DFT results

* cubic IrAu7 in Fm-3m, No. 225: DFT (r2SCAN) mass per unit volume 19.14 g cm⁻³, decomposition energy (negative if stable) 176 meV/atom, E_coh per atom 3.71 eV per atom, DOS at EF 0.59 per eV per atom
* LaMg3Ir in P21/m: DFT (r2SCAN) mass per unit volume 5.75 g cm⁻³, decomposition energy (negative if stable) 38 meV/atom, E_coh per atom 3.61 eV per atom, DOS at EF 0.50 per eV per atom
* triclinic InGa3O6 in P-1, No. 2: r²SCAN+rVV10 computed band gap 2.66 eV [observed: (In0.25Ga0.75)2O3 (alloy): band gap = 4.55 eV (film)]
* cubic Sc4OsPt3 in Im-3m, No. 229: DFT (r2SCAN) mass per unit volume 11.47 g cm⁻³, decomposition energy (negative if stable) 20 meV/atom, E_coh per atom 6.28 eV per atom, DOS at EF 0.45 per eV per atom
* stannite CZGS, (001) slab: DFT (r2SCAN) (remark: may be polar) E_surf 1.30 J m⁻²
* ZrSe2 in P-3m1: DFT (r2SCAN) λ (r2SCAN, 0.1 holes/atom) 0.23, logarithmic average frequency of the Eliashberg function α²F(ω) from r2SCAN with 0.1 doped holes per atom 12.5 meV, superconducting Tc from an anisotropic r2SCAN calculation at a hole concentration of 0.1 per atom 0.0 K, r2SCAN Tc for p-type doping of 0.1 holes per atom 0.0 K
* Sr2La2O5 in Cmcm: r²SCAN+rVV10 magnetization M 0.00 μB per atom
* cubic pyrochlore yttrium pyrogermanate: DD-r²SCANH with spin-orbit coupling minimum direct energy gap less the fundamental gap with the dielectric-dependent hybrid DD-r²SCANH 0.09 eV
* tetragonal lithium nickel vanadate (LiNiVO4) in P4122, No. 91, temperature: 300: r²SCAN+U four-phonon scattering fraction for heat-carrying modes at 300 K from the Boltzmann transport equation with r2SCAN+U 4.0 %, phonon mean free path at 50% cumulative lattice thermal conductivity at 300 K (BTE, r2SCAN+U) 32.4 nm
* rhombohedral Sc4Bi3Se in R-3m, No. 166: DFT (r2SCAN) average interband ε2 from 800 to 2500 nm 18.7, average C_abs/V of a small sphere in water (λ = 700–1350 nm) 5.3 μm² per μm³, average C_abs/V of a small sphere in water (λ = 400–700 nm) 13.3 μm² per μm³
* BeCdSn2As4 in I-4: DFT (r2SCAN) shear modulus μ 34 GPa, E 87 GPa
* monoclinic Sn2TeS in P21/m, No. 11: HSE06 with spin-orbit coupling difference between the direct and fundamental band gaps (HSE06+SOC) 0.14 eV, SOC-induced band gap narrowing (HSE06) 0.04 eV
* orthorhombic Hf6Zr3N in Cmc21, No. 36, (100) slab: DFT (r2SCAN) WF 3.10 eV
* tetragonal Ca4Bi2O in I4/mmm, No. 139: hybrid DFT (HSE06) formation energy -1.62 eV per atom
* monoclinic La2FeGaO6 in P21/c, No. 14, gap: own, wavelength: 413, thickness: 200: r²SCAN+U computed blueshift of the optical absorption onset from the electronic band gap 0.49 eV, computed Kane energy parameter of the lowest vertical band-to-band transition 0.00 eV, n(413 nm) 2.59, 413 nm birefringence 0.077
* RbCaSb in P4/nmm: rev-vdW-DF2 volume per atom 40.0 Å3/atom